WC run on Rh2CuSn [#225], keeping the Rh2CuGe lattice finished: density of states within about 0.2 eV of the Fermi level = 0.350 states/eV per atom, mean Fermi velocity = 5.652 10⁵ m/s
HSE run on CaIrCu [Imma], on the lattice of CaIrPd finished: density of states within about 0.2 eV of the Fermi level = 0.534 states/eV per atom
GGA-PBEsol run on dhcp Pd [#194] finished: density of states within about 0.2 eV of the Fermi level = 2.148 states/eV per atom, mean Fermi velocity = 2.398 10⁵ m/s
DFT-LDA run on Al2ZrN2 [R-3m] finished: density of states within about 0.2 eV of the Fermi level = 0.213 states/eV per atom
rVV10 run on Sn2Cd2SeTe3 [R3m], on the lattice of Sn2Ge2SeTe3 finished: density of states within about 0.2 eV of the Fermi level = 0.228 states/eV per atom
r²SCAN run on CoCu2In [P4/mmm], on the lattice of PdCu2In finished: density of states within about 0.2 eV of the Fermi level = 0.337 states/eV per atom, mean Fermi velocity = 6.906 10⁵ m/s, spin polarisation near the Fermi level = -12.60 %, largest spin moment on one atom = 1.906 μB, Drude plasma energy (mean over directions) = 6.491 eV, Drude plasma energy (in the basal plane) = 6.590 eV
AM05 run on Ti4Mo3Ir [#47] finished: density of states within about 0.2 eV of the Fermi level = 1.095 states/eV per atom
HISS+SOC run on InGaTe [P3m1], +1% uniaxial strain along [0001] finished: density of states within about 0.2 eV of the Fermi level = 0.247 states/eV per atom, mean Fermi velocity = 8.335 10⁵ m/s, energy relative to the unstrained cell = 0.185 meV/atom, uniaxial stress, positive in tension = 0.173 GPa
BLYP run on Ni5Ag [P4/mmm] finished: density of states within about 0.2 eV of the Fermi level = 1.582 states/eV per atom, spin polarisation near the Fermi level = -76.17 %, largest spin moment on one atom = 0.655 μB
r²SCAN run on Sr2PtZnN [#123] finished: density of states within about 0.2 eV of the Fermi level = 0.618 states/eV per atom, Drude plasma energy (mean over directions) = 5.198 eV, Drude plasma energy (in the basal plane) = 4.070 eV, Drude plasma energy (along c) = 6.923 eV, resistivity times mean free path, ρλ (mean over directions) = 12.08 10⁻¹⁶ Ω m², resistivity times mean free path, ρλ (in the basal plane) = 19.79 10⁻¹⁶ Ω m²
DFT-LDA run on NbHfC [P3m1], on the lattice of NbWC finished: density of states within about 0.2 eV of the Fermi level = 0.699 states/eV per atom, mean Fermi velocity = 3.658 10⁵ m/s
mBEEF run on IrCuZn4Si2 [#187] finished: density of states within about 0.2 eV of the Fermi level = 0.262 states/eV per atom
WC run on CaYCuZn [F-43m] finished: density of states within about 0.2 eV of the Fermi level = 0.643 states/eV per atom, mean Fermi velocity = 4.632 10⁵ m/s
TM run on W3Ta [P4/mmm] finished: density of states within about 0.2 eV of the Fermi level = 0.352 states/eV per atom, mean Fermi velocity = 7.637 10⁵ m/s
LAK run on antiperovskite Ti3AlC finished: density of states within about 0.2 eV of the Fermi level = 0.573 states/eV per atom
HSE12s run on TaSi [#109] finished: density of states within about 0.2 eV of the Fermi level = 0.690 states/eV per atom, mean Fermi velocity = 2.724 10⁵ m/s
LAK run on PtPdNi2Si2 [P4mm], +1.6% uniaxial strain along [001], other dimensions held finished: density of states within about 0.2 eV of the Fermi level = 0.180 states/eV per atom, energy relative to the unstrained cell = 4.126 meV/atom, uniaxial stress, positive in tension = 5.413 GPa
GGA-PBEsol run on BaRuAs [#129], (001) plane strained biaxially by +1% finished: density of states within about 0.2 eV of the Fermi level = 0.725 states/eV per atom, energy relative to the unstrained cell = 2.098 meV/atom, mean in-plane stress, positive in tension = 1.218 GPa
GGA-PBEsol run on MgNb2Rh3 [#123] finished: density of states within about 0.2 eV of the Fermi level = 0.858 states/eV per atom, Drude plasma energy (mean over directions) = 5.798 eV, Drude plasma energy (in the basal plane) = 6.150 eV, Drude plasma energy (along c) = 5.021 eV, resistivity times mean free path, ρλ (mean over directions) = 7.780 10⁻¹⁶ Ω m², resistivity times mean free path, ρλ (in the basal plane) = 6.810 10⁻¹⁶ Ω m²
GGA-PBEsol run on TaSi2C3 [#156] finished: density of states within about 0.2 eV of the Fermi level = 0.405 states/eV per atom, shear modulus (Hill average) = 100.6 GPa, Young's modulus (Hill average) = 260.9 GPa, elastic constant C11 = 415.0 GPa, elastic constant C12 = 124.2 GPa, elastic constant C13 = 102.3 GPa
GGA-PBEsol run on Pt7Ag [#225] finished: density of states within about 0.2 eV of the Fermi level = 1.242 states/eV per atom, shear modulus (Hill average) = 81.39 GPa, Young's modulus (Hill average) = 221.6 GPa, elastic constant C11 = 343.9 GPa, elastic constant C12 = 227.1 GPa, elastic constant C44 = 101.7 GPa
r²SCAN run on La2PdCuGe2 [#187], at 3 GPa finished: density of states within about 0.2 eV of the Fermi level = 0.532 states/eV per atom
AM05 run on TaNiSi [#216], at 20 GPa finished: density of states within about 0.2 eV of the Fermi level = 0.678 states/eV per atom, mean Fermi velocity = 4.121 10⁵ m/s
r²SCAN-L run on Ir2CuNiAl4 [#21] finished: density of states within about 0.2 eV of the Fermi level = 0.353 states/eV per atom
WC run on AgAl4 [I4/mmm], on the lattice of CuAl4 finished: density of states within about 0.2 eV of the Fermi level = 0.309 states/eV per atom
rVV10 run on MoPdZn2 [#123] finished: density of states within about 0.2 eV of the Fermi level = 0.522 states/eV per atom, mean Fermi velocity = 5.310 10⁵ m/s
r²SCAN-L run on Ta5NbC3 [#156] finished: density of states within about 0.2 eV of the Fermi level = 0.254 states/eV per atom
HSE run on LiPtAl2 [#225] finished: density of states within about 0.2 eV of the Fermi level = 0.207 states/eV per atom, mean Fermi velocity = 11.54 10⁵ m/s
r²SCAN+SOC run on Ti3IrAgIn3 [P-6] (remark: doubtful: the average over energy may be far from the value at the Fermi level itself, and can even change the other way) finished: density of states within about 0.2 eV of the Fermi level = 0.724 states/eV per atom
r²SCAN+SOC run on SrCa3Zn2 [#99] finished: density of states within about 0.2 eV of the Fermi level = 0.778 states/eV per atom
AM05 run on TaRhCoCu [#216] finished: density of states within about 0.2 eV of the Fermi level = 0.296 states/eV per atom, mean Fermi velocity = 4.139 10⁵ m/s
GGA-PBEsol run on In2AgSn2 [#164] finished: density of states within about 0.2 eV of the Fermi level = 0.385 states/eV per atom, Drude plasma energy (mean over directions) = 6.684 eV, Drude plasma energy (in the basal plane) = 6.220 eV, Drude plasma energy (along c) = 7.527 eV, resistivity times mean free path, ρλ (mean over directions) = 12.60 10⁻¹⁶ Ω m², resistivity times mean free path, ρλ (in the basal plane) = 15.04 10⁻¹⁶ Ω m²